crystal & space group & case & theory & remark & result \\
\hline
SrGaN (110) & P4/nmm, tetragonal & 10.7-Å-thick slab & vdW-DF2 & - & electronic DOS in a window of about ±0.2 eV centered on the Fermi energy 0.208 states/eV per atom \\
YbRu$_{2}$Si$_{2}$ & I4/mmm, tetragonal & neutral missing ruthenium atom, 25-atom simulation cell, with respect to the elemental phases & HSE & doubtful: it includes the strain energy of another functional's geometry & E$_{form}$ 2.80 eV \\
Hf$_{2}$N$_{2}$Se & Immm, orthorhombic & - & PET-MAD-S 1.6 (machine-learned potential) & - & E$_{form}$ -1.88 eV per atom \\
HfSTe & - & hafnium-site titanium (12-fold site) in a sheet, 1 of 12 replaced & HISS & doubtful & calculated maximum gap around the Fermi energy 0.377 eV; calculated E$_{LUMO}$ − E$_{HOMO}$ 0.377 eV \\
Ba$_{2}$F$_{5}$ & Ibam, orthorhombic & - & PET-MAD-S 1.6 (machine-learned potential) & - & bulk modulus B$_{0}$ 56 GPa \\
ZrAuCu$_{2}$Ni$_{2}$ & Imm2, orthorhombic & - & SevenNet-0 (machine-learned potential) & - & E$_{form}$ -0.35 eV per atom \\
BeZnSe$_{2}$ (100) & Pmn2$_{1}$, orthorhombic & 9.5-Å-thick slab & HSEsol & - & electron affinity (EA) 3.22 eV \\
MgRh$_{4}$Ge$_{6}$ & I$\bar{4}$2m, tetragonal & neutral missing rhodium atom, 33-atom supercell & HSE & - & electronic DOS in a window of about ±0.4 eV centered on the Fermi energy 0.218 states/eV per atom \\
ordered AlSb$_{0.375}$P$_{0.625}$ & C2, monoclinic & - & HSE12s & - & calculated band gap 1.22 eV \\
ordered Ge$_{0.5}$Si$_{0.5}$O$_{2}$ & Pc, monoclinic & neutral silicon on the germanium site, 24-atom simulation cell, with respect to the elemental phases & GGA-PBEsol & - & E$_{form}$ -3.54 eV \\
SrCaRuH6 & F-43m & - & HSE & - & G$_{H}$ 38.18 GPa; E$_{VRH}$ 93.41 GPa; energy relative to the composition-weighted average of Sr$_{2}$RuH$_{6}$ and Ca$_{2}$RuH$_{6}$ in their Fm$\bar{3}$m forms 11.10 meV atom⁻¹; ν (Hill average) 0.223; longitudinal sound velocity v$_{l}$ (polycrystalline) 5.272 km s⁻¹; polycrystalline transverse sound velocity 3.147 km s⁻¹ \\
Ca$_{2}$RhAl$_{3}$ (10$\bar{1}$0) & P6$_{3}$/mmc, hexagonal & 9.6-Å-thick slab & GGA-PBEsol & - & work function 2.98 eV \\